Task: estimate the HSE06 result for NiCuSn2 in P-3m1, no. 164.
Answer: calculated band gap 0.00 eV

Q: What does r2SCAN+D3(BJ) give for Ca2SnF8 in C2/m, no. 12 (+1.5% shear deformation between [010] and [001])?
A: The calculated band gap is 5.71 eV.

Task: estimate the HSE06 result for MgTi2C in R-3m.
Answer: calculated band gap 0.00 eV

Task: estimate the HSE06 result for B2NP in R3m, no. 160 (+4.5% biaxial strain parallel to (10-10)).
Answer: calculated band gap 0.64 eV

Task: estimate the HSE06 result for CoCu2In in P4/mmm, no. 123 (same cell size and shape as PdCu2In).
Answer: calculated band gap 0.00 eV

Task: estimate the HSE06 result for InAl3As4 in Pmm2.
Answer: calculated band gap 1.98 eV

Task: estimate the PBEsol result for Al3BP3As in Pmm2, no. 25 (-1.5% biaxial strain parallel to (001)).
Answer: calculated band gap 0.28 eV

Task: estimate the LDA result for B2AsP in P3m1 (2 + 2 superlattice).
Answer: calculated band gap 0.88 eV

Q: What does CAM-B3LYP give for Al2AsSb in R3m (-1% uniaxial strain along [11-20])?
A: The calculated band gap is 3.78 eV.

Q: What does HISS give for In2AlAs3 in P3m1, no. 156?
A: The calculated band gap is 1.32 eV.

Task: estimate the HSE06 result for LiRuF6 in P312, no. 149 (+2% biaxial strain parallel to (11-20)).
Answer: calculated band gap 3.56 eV

Task: estimate the HSE06 result for 15R-silicon carbide (biaxially strained by +1.6% in the (11-20) plane, cell otherwise fixed).
Answer: calculated band gap 2.72 eV
When unstrained SiC (15R, R3m) is measured, the band gap is 3.02 eV (0 K).

Q: What does LDA give for Ba6HfO8 in Fm-3m, no. 225?
A: The calculated band gap is 2.49 eV.

Q: What does HSE06 give for Ta3Co2Cu in P-3m1, no. 164?
A: The calculated band gap is 0.00 eV.

Q: What does WC give for AgSbTe in C2/m, no. 12?
A: The calculated band gap is 0.00 eV.

Q: What does HSE06 give for Zn4SSeTe2 in Amm2?
A: The calculated band gap is 1.84 eV.

Q: What does r2SCAN give for ZrCu2Hg in Fm-3m, no. 225 (same cell size and shape as ZrCu2Zn)?
A: The calculated band gap is 0.00 eV.

Task: estimate the PBEsol+SOC result for HfAuAl in F-43m, no. 216.
Answer: calculated band gap 0.51 eV

Task: estimate the vdW-DF2 result for Sr2TiNbO6 in I4/m, no. 87 (+3% uniaxial deformation along [110]).
Answer: calculated band gap 0.00 eV

Task: estimate the r2SCAN0 result for CuHg2GaTe4 in I-42m, no. 121.
Answer: calculated band gap 1.29 eV

Task: estimate the HSE06 result for Ti2VMoN2 in Imm2, no. 44.
Answer: calculated band gap 0.00 eV

Q: What does MS2 give for HfCdGa2 in P4/mmm?
A: The calculated band gap is 0.00 eV.

Q: What does DD-r2SCANH give for ordered Mg0.4Cd0.6S in R3m, no. 160 (at 1 GPa)?
A: The calculated band gap is 3.47 eV.

Q: What does HSE06 give for AuInS2 in Pmn21, no. 31?
A: The calculated band gap is 0.00 eV.